tetragonal intermetallic LaAg2Zn2 (I4/mmm) by r2SCAN => imaginary part of the interband dielectric function at 3 eV 4.8, imaginary part of the interband dielectric function at 5 eV 6.1
monoclinic intermetallic BaNiGa (P21/c) by r2SCAN => imaginary part of the interband dielectric function at 0.5 eV 53, imaginary part of the interband dielectric function at 0.75 eV 33, imaginary part of the interband dielectric function at 1 eV 25, imaginary part of the interband dielectric function at 1.25 eV 20, imaginary part of the interband dielectric function at 1.5 eV 17, imaginary part of the interband dielectric function at 2 eV 12
tetragonal strontium palladium silver germanide Sr2Pd4AgGe3 (P-4m2) by r2SCAN => imaginary part of the interband dielectric function at 0.5 eV 67, imaginary part of the interband dielectric function at 0.75 eV 45, imaginary part of the interband dielectric function at 1 eV 29, imaginary part of the interband dielectric function at 1.25 eV 20, imaginary part of the interband dielectric function at 1.5 eV 16, imaginary part of the interband dielectric function at 2 eV 9.8
monoclinic hafnium titanium carbide Hf2TiC2 (C2/m) by r2SCAN => imaginary part of the interband dielectric function at 3 eV 11, imaginary part of the interband dielectric function at 5 eV 8.2
tetragonal intermetallic Mg4HfIn5 (P4/mmm) by r2SCAN => imaginary part of the interband dielectric function at 3 eV 16, imaginary part of the interband dielectric function at 5 eV 2.6
orthorhombic terbium nickel germanide TbNiGe2 (Cmcm) by r2SCAN => imaginary part of the interband dielectric function at 3 eV 13, imaginary part of the interband dielectric function at 5 eV 11
cubic intermetallic Cu3Sn (Pm-3m) by r2SCAN => imaginary part of the interband dielectric function at 3 eV 8.1, imaginary part of the interband dielectric function at 5 eV 7.4
orthorhombic intermetallic MgZnAl4 (Pmmm) by r2SCAN => imaginary part of the interband dielectric function at 0.5 eV 137, imaginary part of the interband dielectric function at 0.75 eV 77, imaginary part of the interband dielectric function at 1 eV 52, imaginary part of the interband dielectric function at 1.25 eV 38, imaginary part of the interband dielectric function at 1.5 eV 35, imaginary part of the interband dielectric function at 2 eV 28
rhombohedral barium yttrium telluride BaYTe2 (R-3m) by r2SCAN+rVV10 => imaginary part of the interband dielectric function at 0.5 eV 13, imaginary part of the interband dielectric function at 0.75 eV 4.5, imaginary part of the interband dielectric function at 1 eV 2.2, imaginary part of the interband dielectric function at 1.25 eV 1.4, imaginary part of the interband dielectric function at 1.5 eV 1.2, imaginary part of the interband dielectric function at 2 eV 1.0
hexagonal intermetallic Au10In3 (P63/m) by r2SCAN => imaginary part of the interband dielectric function at 3 eV 8.6, imaginary part of the interband dielectric function at 5 eV 4.2
monoclinic intermetallic Pd2Pt2Sn (C2/m) by r2SCAN => imaginary part of the interband dielectric function at 3 eV 10, imaginary part of the interband dielectric function at 5 eV 6.8
tetragonal intermetallic LaAu3Zn4 (P4/mmm) by r2SCAN => imaginary part of the interband dielectric function at 3 eV 7.4, imaginary part of the interband dielectric function at 5 eV 6.1
tetragonal titanium niobium germanide TiNb2Ge2 (P4/mbm) by r2SCAN => imaginary part of the interband dielectric function at 3 eV 17, imaginary part of the interband dielectric function at 5 eV 12
C15 NbCr2 by r2SCAN => imaginary part of the interband dielectric function at 3 eV 22, imaginary part of the interband dielectric function at 5 eV 13
tetragonal intermetallic W8Cr (I4/mmm) by r2SCAN => imaginary part of the interband dielectric function at 0.5 eV 44, imaginary part of the interband dielectric function at 0.75 eV 34, imaginary part of the interband dielectric function at 1 eV 23, imaginary part of the interband dielectric function at 1.25 eV 21, imaginary part of the interband dielectric function at 1.5 eV 24, imaginary part of the interband dielectric function at 2 eV 26
orthorhombic intermetallic TaFeRhPt (Pmmm) by r2SCAN => imaginary part of the interband dielectric function at 3 eV 24, imaginary part of the interband dielectric function at 5 eV 9.5